Calculated properties

Compound  Symmetry  System  Theory  Remark  Result
ZnInGaO4  R3m  Pt on Zn's site, ordered model, charge +2, 2 unpaired electrons, no free-carrier scattering, 1e20 defects/cm³, averaged over directions  PBEsol (partly with r2SCAN force constants) + T-matrix and Boltzmann transport  the same calculation in r2SCAN missed its lab check on dopants that give free carriers; the defect's scattering is probably a little low; leaves out scattering by the defect's spin or reorientation; the real, disordered material conducts heat much less well  κ$_L$ (300 K, defect IFC perturbation only) 15.8 W/(m·K)
bare Mo(110) slab  -  Cl atom (in Cl3Mo; bonded to Mo, and to 2 Mo of the surface) of the adsorbed product of the step MoCl4* → MoCl3* + Cl* (earlier: MoCl5 dissociates at its bond to Cl), coverage 0.89 per nm²  RPBE ΔSCF on r2SCAN+rVV10 geometries  its lab check passed, but had no case like this; the product may have lower forms  chlorine 2p3/2 electron binding energy below the Fermi level after calibration against a single experimental peak 199.19 eV